Computed values

With GW (G0W0@r2SCAN), we obtain for Ge4Se3Te (space group Pm) (-1.6% uniaxial strain along [010]) a theoretical energy gap of 1.02 eV.

Calculations on CaLa2Zn6 (space group P6/mmm) with HSE06 yield an electronic DOS in a window of about ±0.2 eV centered on the Fermi energy of 0.499 states/eV per atom.

Calculations on Co2O4PdSi (space group Fmm2) (-3% biaxial strain in the (001) plane) with HSE06 yield a theoretical energy gap of 1.47 eV.

With PBEsol, we obtain for stannite-type CuInMn2Se4 (space group I-42m) (-1% uniaxial strain along [110]) a V/N of 23.4 Å³ per atom.

Calculations on BrCrI2 (space group Amm2) with r²SCAN (remark: not the ground state) yield a magnetic moment per atom of 0.75 Bohr magnetons per atom.

With r²SCAN, we obtain for Al4CeIrSi2 (space group P4/mmm) (remark: doubtful) a formation enthalpy of -0.69 eV atom⁻¹.

With PET-OMat-S+D3(BJ) (machine-learned potential), we obtain for C10H10Cl2CdN6O2 (space group P-1) (at 2 GPa) a lowest optical-branch frequency at the BZ center (negative for an imaginary mode) of 33.35 cm-1.

Calculations on Fe5Co6Pb (space group Immm) (on the lattice of Fe5Co6Ga) with PBEsol yield a magnetic moment per atom of 1.87 Bohr magnetons per atom.

Calculations on Hg2LiTe4Tl (space group I-42m) with SevenNet-0+D3(BJ) (machine-learned potential) (remark: without LO-TO splitting) yield a top zone-centre optical mode of 310 cm-1.

Calculations on S4TiZr (space group P2/m) (-1.5% biaxial strain in the (100) plane) with LDA yield an energy difference ΔE with respect to the unstrained lattice of 5.446 meV atom⁻¹ and an average of the two in-plane principal stresses (tension taken as positive) of -2.597 GPa.

Calculations on FeMnSe3 (space group P21/m) with r²SCAN (remark: doubtful: it includes the strain energy of another functional's geometry) yield a formation enthalpy of -0.40 eV atom⁻¹.

With r²SCAN, we obtain for Ag8HfZr (space group C2/m) (+2.4% uniaxial strain along [100]) a V/N of 18.2 Å³ per atom.

With Tersoff (force field), we obtain for 87R-carborundum (+0.8% biaxial strain in the (0001) plane) an energy difference ΔE with respect to the unstrained lattice of 2.406 meV atom⁻¹ and an average of the two in-plane principal stresses (tension taken as positive) of 4.593 GPa.

Calculations on Ag2Au6InSb (space group C2) with r²SCAN yield an electronic DOS in a window of about ±0.2 eV centered on the Fermi energy of 0.246 states/eV per atom.

Calculations on γ-caesium lead triiodide (space group Pnma) with PBEsol+D3(BJ) yield a theoretical lowest direct bandgap of 2.458 eV.

With PET-OMat-S (machine-learned potential), we obtain for Ag3CoNi4 (space group Cmmm) a formation enthalpy of 0.29 eV atom⁻¹.

With HISS, we obtain for F6TlU (space group R-3) a magnetic moment per atom of 0.12 Bohr magnetons per atom.

Calculations on VS2 (space group P-6m2) (on the lattice of MoS2) with LDA yield an electronic DOS in a window of about ±0.2 eV centered on the Fermi energy of 0.922 states/eV per atom, a spin polarisation near the Fermi level of -7.34 % and a largest atomic spin magnetic moment of 0.227 μB.

Calculations on Nb2PdSe4 (space group C2/m) (on the lattice of Nb2PdTe4) with HSE06 (remark: doubtful: a control may not isolate what it is meant to, or may not be quite as described) yield an electronic DOS in a window of about ±0.2 eV centered on the Fermi energy of 0.161 states/eV per atom.

Calculations on arsenious sulfide (space group P-1) (+2% biaxial strain in the (001) plane) with GLLB-SC yield a theoretical lowest direct bandgap of 3.443 eV. In experiments on unstrained As2S3 (phase not stated), the smallest direct gap is 2.8 eV (single crystal, absorption).

Calculations on LuN4O2ScTa2 (space group Fmm2) with r²SCAN yield a reciprocal of the direction-averaged inverse hole effective mass of 0.422 m₀ and a median optical excitation energy of 5.006 eV.

Calculations on CaCdO6SeZn (space group R3) with HSE06 (remark: doubtful: the cells may differ in a second way, such as a distortion that only some of them made, so their differences needn't come from the stated change) yield a V/N of 11.6 Å³ per atom.

Calculations on Mo2NbTa (space group Pmmm) (-2% biaxial strain in the (010) plane) with r²SCAN yield a lowest optical-branch frequency at the BZ center (negative for an imaginary mode) of 167.1 cm-1.

Calculations on Hf2Se10Sn3 (space group P-3m1) with M08-SO yield a theoretical lowest direct bandgap of 3.435 eV.